RPBE//rev-vdW-DF2 run on reaction cyclo[C(CH(CH3)2)CH(O)CHC(CH3)CHCH]* → cymene* + O* on Ru(0001), cymene: p-cymene finished: activation barrier from the adsorbed reactant = 0.48 eV
r2SCAN run on ruthenium interstitial in amorphous AlN, charge 0 e, most stable site in each amorphous cell, cell-averaged (remark: this method missed its lab check; a learned potential made the glass) finished: distance from Ru to its nearest atom = 1.98 Å
HSE06 on r²SCAN geometries run on amorphous GaZnO_x (Ga/Zn = 1/5), Zn atom (neighbours O at 1.85, 1.93 and 1.96 Å; nearest metal Ga at 2.73 Å; 2.16 Å from the defect) at an O vacancy (charge +1; the missing O was bonded to 4 Zn; nearest metals Zn at 1.8 Å, Zn at 2.0 Å, Zn at 2.2 Å, Zn at 2.7 Å and Zn at 3.6 Å) (remark: not checked against measurements; a learned potential made the glass; the isotropic part lacks core polarization; this form is never the stable one in HSE06) finished: isotropic ⁶⁷Zn hyperfine coupling = 16.3 MHz, principal ⁶⁷Zn hyperfine value (smallest in size) = 13.1 MHz, principal ⁶⁷Zn hyperfine value (middle in size) = 14.9 MHz, principal ⁶⁷Zn hyperfine value (largest in size) = 21.1 MHz
rev-vdW-DF2//r²SCAN+rVV10 run on HF on the hydroxylated (-111) facet of monoclinic-phase HfO2 bearing both terminal (2.3 nm⁻²) and bridging (2.3 nm⁻²) OH, coverage 0.76 per nm², reacted: split into F (on Hf) and H (on O), 1 F-H bond opened (remark: not checked against measurements; other products may be lower) finished: reactive adsorption energy from the gas (negative if exothermic) = -1.64 eV
scalar-relativistic LDA run on Zn + Ge system (two neutral atoms in free space), lowest-energy electronic solution found, vs. two non-interacting atoms (remark: not checked against measurements) finished: interaction energy (0.25 Å apart) = 9801.3 eV, interaction energy (0.3 Å apart) = 6448.6 eV, interaction energy (0.35 Å apart) = 4288.3 eV, interaction energy (0.4 Å apart) = 2910.2 eV, interaction energy (0.45 Å apart) = 2054.7 eV, interaction energy (0.5 Å apart) = 1499.0 eV
optB88-vdW//r²SCAN+rVV10 run on amorphous Ta2O5 with 4.7 OH per nm², reaction O-[C3H9Si]* + Ru(EtCp)2 → O-Ru(EtCp)* + [C3H9Si]EtCp (Ru(EtCp)2 = bis(ethylcyclopentadienyl)ruthenium) at a full inhibitor layer of (dimethylamino)trimethylsilane (bound by SiMe3(NMe2) + H* → SiC3H9* + C2H7N; 3.9 per nm²), less one molecule per cell,, 1.27 nm² cell (remark: not checked against measurements; a higher saddle may lie on the way; from a constrained structure, not a true saddle; one patch of a glass that a learned potential made; the slab has a lower form) finished: transition-state energy (relative to the separated reactants) = 2.08 eV
r²SCAN+rVV10 on r²SCAN geometries run on AlN [P6_3mc, no. 186], brittle cleavage on a (10-10) plane containing an interstitial hydrogen layer, wurtzite, 12.95 H atoms/nm² (2 per primitive surface cell), charge-neutral supercell, cleaved across an interlayer spacing of 1.79 Å, both faces terminated by Al and N (remark: not checked against measurements; the guests' form in the crystal is probably only metastable) finished: change in the rigid work of separation per H atom (from the pure crystal's) = -0.68 eV, peak traction (in rigid separation, estimated at r2SCAN's peak opening) = 35.5 GPa, relative change in the peak traction (from the pure crystal's, estimated at r2SCAN's peak opening) = -21.6 %
harmonic transition-state theory on RPBE//rev-vdW-DF2 run on the reaction SiH2I2* → SiH2I* + I* on Ni/Si-terminated NiSi(111) precovered with 2.6 Si per nm², 1.16 nm² cell (remark: the reactant is unbound in this method, so this means little) finished: log10 of the forward rate constant in s⁻¹ (200 °C) = 7.6, log10 of the forward rate constant in s⁻¹ (300 °C) = 8.4, log10 of the forward rate constant in s⁻¹ (400 °C) = 9.0
DD-PBE0 on HSE06 geometries run on HfZrO4 [Pc], Sb on Hf's site, polar orthorhombic phase, Hf and Zr in alternate (001) planes, charge -2, spin 1/2, about C1 symmetry, nucleus: Zr with 7 O at 2.13 to 2.35 Å, with the most spin (remark: this charge is never the stable one; a lower, rearranged state exists) finished: net spin on the atom (in its Voronoi cell) = 0.289 electrons
HSE06 run on hexagonal GaN, Ga-site Cr finished: distance from the Cr atom to its nearest neighbour, N (charge +1) = 1.87 Å, displacement of the Cr atom from the lattice site (charge +1) = 0.03 Å, distance from the Cr atom to its nearest neighbour, N (charge 0) = 1.95 Å, displacement of the Cr atom from the lattice site (charge 0) = 0.05 Å, distance from the Cr atom to its nearest neighbour, N (charge -1) = 2.05 Å, displacement of the Cr atom from the lattice site (charge -1) = 0.02 Å
transition-state theory on r²SCAN+rVV10 (no better than guessing on published processes) run on bare Cu(111) versus methylated amorphous SiO2 (a model of SiOCH), with 2.8 Si-CH3 and 1.4 OH per nm², initial uptake of TiBr4 with no inhibitor, precursor at 10 Pa (remark: this method missed its lab check on sticking probabilities; first steps on ideal surfaces, not a film's selectivity; one patch of a glass that a learned potential made; the limits are for a further step that takes 1 s or no time; the slab may have a lower form; this approach missed its lab check on selectivity; uptake on Cu(111) is rough) finished: lower limit of log10 of the uptake rate on Cu(111) over that on SiOCH (400 °C) = 1.8, lower limit of log10 of the uptake rate on Cu(111) over that on SiOCH (550 °C) = -0.7, upper limit of log10 of the uptake rate on Cu(111) over that on SiOCH (400 °C) = 4.1, upper limit of log10 of the uptake rate on Cu(111) over that on SiOCH (550 °C) = 4.1
r²SCAN ΔSCF on r²SCAN+rVV10 geometries run on amorphous InGaZnO4 with 6.9 OH groups/nm², O atom (in C10H14InO4; bonded to C and In; accepting an H bond from O; one of 4 alike) of the adsorbed product of the step O-H* + In(acac)3 → O-In(acac)2* + Hacac, surface coverage 0.86 nm⁻² (remark: not checked against measurements; one small patch, and a learned potential made the glass; the surface is metastable, as it has a lower form; the product may have lower forms) finished: core-level O 1s binding-energy shift (relative to O bonded to C and In in gaseous In(acac)3) = -0.34 eV, initial-state part of the O 1s shift (relative to O bonded to C and In in gaseous In(acac)3) = 0.64 eV, final-state (screening) part of the O 1s shift (relative to O bonded to C and In in gaseous In(acac)3) = -0.98 eV